RuHfTe (F4̄3m, cubic), for T = 300 K by r2SCAN -> lattice thermal conductivity 17 W/(m K), isotopically pure lattice thermal conductivity 18 W/(m K), lattice thermal conductivity in 100 nm grains 10 W/(m K), lattice thermal diffusivity 8.9 mm²/s, isochoric heat capacity 1.93 MJ/(m³ K), heat capacity weighted anharmonic linewidth percent of frequency 0.45
Ir₃Cr (Pm3̄m, cubic) by r2SCAN (remark: without LO-TO splitting) -> highest zone-center phonon frequency 195 cm⁻¹
Sc₂(CN₂)₃ (scandium carbodiimide) (C2/m, monoclinic), electron carriers by HSE06 + spin-orbit coupling -> highest power factor over relaxation time (300 K) 13 ×10¹⁰ W/(m K² s), highest power factor over relaxation time (600 K) 26 ×10¹⁰ W/(m K² s), highest power factor over relaxation time (900 K) 37 ×10¹⁰ W/(m K² s)
V₂CrRbO₇ (P2/c, monoclinic) by r2SCAN+U -> mean phonon frequency (Rb) 82 cm-1, mean phonon frequency (Cr) 311 cm-1, mean phonon frequency (V) 365 cm-1, mean phonon frequency (O) 461 cm-1
La₄As₂O₃S₆ (Iba2, orthorhombic) by r2SCAN -> switching barrier upper bound 97.0 meV/atom, polar well depth upper bound 97.0 meV/atom, ideal switching field upper bound 57.1 MV/cm, non-polar reference's energy above the crystal 97.0 meV/atom
NaTlF4 (P3121) by r2SCAN (remark: without LO-TO splitting) -> highest zone-center phonon frequency 455 cm⁻¹
ZnAgY₂As₂O₂ (P4̄m2, tetragonal) by r2SCAN -> vibrational free energy (50 K) 38 meV/atom, vibrational free energy (100 K) 34 meV/atom, vibrational free energy (200 K) 15 meV/atom, vibrational free energy (298 K) -14 meV/atom, vibrational free energy (600 K) -144 meV/atom, vibrational free energy (1000 K) -375 meV/atom
rock-salt terbium phosphide by HSE06 -> undoped Seebeck coefficient (300 K) -5 μV/K, undoped Seebeck coefficient (600 K) -10 μV/K, undoped Seebeck coefficient (900 K) -12 μV/K
Bi3InO7 (C2221), electrons by HSE06 + spin-orbit coupling -> highest power factor over relaxation time (300 K) 25 ×10¹⁰ W/(m K² s), highest power factor over relaxation time (600 K) 35 ×10¹⁰ W/(m K² s), highest power factor over relaxation time (900 K) 34 ×10¹⁰ W/(m K² s)
Ag₂BaSe₂ (P3̄m1, trigonal), electron carriers by HSE06 + spin-orbit coupling -> highest power factor over relaxation time (300 K) 1.6 ×10¹⁰ W/(m K² s), highest power factor over relaxation time (600 K) 4.4 ×10¹⁰ W/(m K² s), highest power factor over relaxation time (900 K) 7.8 ×10¹⁰ W/(m K² s)
Sr₅As₄ (Cmce, orthorhombic), p-type carriers by HSE06 + spin-orbit coupling -> Seebeck coefficient at 900 K (doping 1e+18 per cm³) 380 μV/K, Seebeck coefficient at 900 K (doping 1e+19 per cm³) 431 μV/K, Seebeck coefficient at 900 K (doping 1e+20 per cm³) 238 μV/K, Seebeck coefficient at 900 K (doping 1e+21 per cm³) 62 μV/K
Zn(AsF₆)₂ (zinc hexafluoroarsenate) (P1̄, triclinic) by HSE06 -> electronic permittivity 2.12, refractive index 1.46, birefringence 0.010, reflectance below the gap 0.035, electronic polarisability 11.4 Å³ per formula unit